crystal & case & functional & remark & result \\
\hline
a-HfO$_2$ (6.7 F/nm²) & Cl atom (bonded to Cl) of intact adsorbed Cl2, surface coverage 0.84 nm⁻² & HSE06 ΔSCF on r²SCAN+rVV10 geometries & not checked against measurements; one small patch, and a learned potential made the glass; the surface is metastable, as it has a lower form; less sure, as electrons probably drifted into a level that the hole pulls down & Cl 2p3/2 binding energy shift relative to Cl bonded to Cl in gas-phase Cl$_2$ -1.16 eV \\
bare Si(100) in the p(2×2) buckled-dimer reconstruction & Cl atom (bonded to Si of the surface; one of 3 alike) of reacted NbCl5 (split into Cl2Nb (on Si) and 3 × Cl (on Si)), surface coverage 0.85 nm⁻² & HSE06 ΔSCF on r²SCAN+rVV10 geometries & not checked against measurements; other products may be lower & Cl 2p3/2 BE shift from the 5-atom average of Cl bonded to Nb in gas-phase NbCl$_5$ -2.04 eV \\
bare, unpassivated (0001) surface of the α polymorph of Al$_2$O$_3$ & Cl atom (in Cl2OW; bonded to W, and to Al of the surface) of reacted WOCl4 (split into Cl2OW (on Al and O) and 2 × Cl (on Al)), surface coverage 0.73 nm⁻² & HSE06 ΔSCF on r²SCAN+rVV10 geometries & not checked against measurements; other products may be lower & ΔBE(Cl 2p3/2) vs. Cl bonded to W in WOCl$_4$(g) -1.01 eV \\
amorphous SiO2 with 2.1 OSiMe3 and 2.1 OH per nm² & Cl atom (bonded to Hf; Cl-Hf 2.40 Å; one of 2 alike) of intact adsorbed HfCl4, coverage 0.69 per nm² & PBEsol ΔSCF on r²SCAN+rVV10 geometries & not checked against measurements; one small patch, and a learned potential made the glass; the surface is metastable, as it has a lower form & ΔBE(Cl 2p3/2) vs. Cl bonded to Hf in HfCl$_4$(g) -3.00 eV \\
Ge(100)-(2×1) with every dimer capped by one OH and one H, the OH groups aligned on one side of the row & Cl atom (bonded to Mo; one of 2 alike) of intact adsorbed MoO2Cl2, surface coverage 0.78 nm⁻² & PBEsol ΔSCF on r²SCAN+rVV10 geometries & not checked against measurements; less sure, as electrons probably drifted into a level that the hole pulls down & ΔBE(Cl 2p3/2) vs. Cl bonded to Mo in MoO$_2$Cl$_2$(g) -3.00 eV \\